First-principles data

MoOF4 adsorbed on Mo(110) precovered with 10.7 H per nm², 1.12 nm² cell by rev-vdW-DF2 => shortest bond from adsorbate Mo to surface Mo 2.66 Å, shortest bond from adsorbate F to surface Mo 2.10 Å, shortest bond from adsorbate O to surface Mo 2.07 Å, longest Mo-F bond length within the adsorbate 2.04 Å, Mo-O bond length within the adsorbate 2.07 Å